First-principles data

ZrO₂(001) (monoclinic, hydroxylated, bridging OH at 7.5 nm⁻²), N atom (in C6H17HfN2O; bonded to 2 C and Hf; one of 2 alike) of the adsorbed product of the step O-Hf(NEtMe)3* + H2O → O-Hf(NEtMe)2(OH)* + HNEtMe (earlier: Hf(NEtMe)4 binds at O-H and loses NEtMe as HNEtMe), adsorbed at a surface density of 0.93 × 10¹⁴ per cm² by PBEsol ΔSCF on r²SCAN+rVV10 geometries (remark: not checked against measurements; the product may have lower forms) → ΔBE(N 1s) relative to N bonded to 2 C and 1 Hf in Hf(NEtMe)4(g) -0.64 eV
hafnium zirconate (#7), F incorporated on the O sublattice complexed with F incorporated on the O sublattice, polar orthorhombic phase, Hf and Zr in alternate (001) planes, charge +1, spin 1/2, on the O site with 1 Hf and 2 Zr at a mean 2.11 Å and the O site with 2 Hf and 1 Zr at a mean 2.11 Å, about C1 symmetry, nucleus: O with 2 Zr at 2.13 to 2.14 Å and 2 Hf at 2.13 to 2.28 Å, 2.13 Å from the atom with the most spin by r²SCAN on HSE06 geometries (remark: this charge is never the stable one; in a test radical the isotropic part was over 25% off the all-electron value) → ¹⁷O isotropic hyperfine coupling constant -6.12 MHz, ¹⁷O anisotropic hfi parameter (A∥ − a)/2 -5.79 MHz
titanium trialuminide (#139), Ti randomly substituted for Al, D022, 3.1 in every 100 lattice sites or 4% of the Al sublattice, aligned starting moments, atoms fixed at their positions, averaged over all directions by PBEsol + Kubo-Greenwood (remark: relaxed without spin) → spin-up residual resistivity (spin parallel to the initial moments) 150 uOhm cm, residual electrical resistivity of the down-spin subband alone (initial moments taken as spin up) 150 uOhm cm
interstitial O in amorphous In-Ga oxide (In:Ga = 2:1), at a site where it rests at charge 0 as a peroxide ion, with O bonded to Ga at 1.92 Å, In at 2.18 Å, and O bonded to In at 2.15 Å, In at 2.26 Å, Fermi level at the conduction band minimum, against ½O2 by DD-PBE0 (remark: a learned potential made the glass; not checked against measurements, and a related check on crystals missed; one site in one model) → E_form, charge state 0 0.89 eV, E_form, charge state -2 -1.39 eV
amorphous Ga-Zn mixed oxide with a molar Ga-to-Zn ratio of 1:5, O atom (bonded to 2 Ga and 1 Zn; 2.72 Å from the defect) at an O vacancy holding one H (charge -1; as H on metal; the missing O was bonded to 2 Ga and 1 Zn; nearest metals Ga at 1.4 Å, Ga at 1.6 Å, Zn at 1.7 Å, Zn at 3.2 Å and Zn at 3.3 Å) by DFT-r2SCAN (remark: such values missed their lab check; a learned potential made the glass; it may ionize in a larger cell; metals trap two of the electrons, and in HSE06 such forms are almost never as stable as charge +1) → ¹⁷O NMR quadrupolar coupling parameter C_Q 4.99 MHz, ηQ 0.76
amorphous-phase ZrSiO₄, reaction Zr-O + NH3 → Zr-NH2 + H-O of one molecule with one Zr-O bond, attack at the Zr of one ZrO7 unit, on a typical 2.19 Å bond whose leaving O is linked to 1 Si and 2 Zr at 102° and 105° to it by r²SCAN+rVV10 (remark: this method missed its lab check on reaction energies; a learned potential made the glass; other bonds change too; the search is unsure in glasses with a metal; includes a lasting rearrangement of the glass) → reaction free energy (25 °C, 1 bar of each gas) 1.11 eV, reaction free energy (400 °C, 1 bar of each gas) 1.78 eV, reaction free energy (900 °C, 1 bar of each gas) 2.61 eV
the gas-phase ligand exchange WBr5 + BCl3 → WBr4Cl + BBrCl2 by PBE0-D3(BJ)//ωB97X-D3(BJ) (remark: not checked against measurements; strong spin-orbit coupling is left out) → enthalpy change from reactants to products at 298 K 12.5 kJ/mol
amorphous Ga-Zn oxide (Ga:Zn = 1:2), Ga atom (bonded to 4 O; 3.18 Å from the defect) at an O vacancy (charge +2; the missing O was bonded to 3 Zn; nearest metals Zn at 2.1 Å, Zn at 2.7 Å, Zn at 2.7 Å, Ga at 3.2 Å and Zn at 3.3 Å) by HSE06 on r²SCAN geometries (remark: such values missed their lab check; a learned potential made the glass; includes a lasting rearrangement of the glass) → quadrupole interaction constant C_Q of the ⁷¹Ga nucleus -14.3 MHz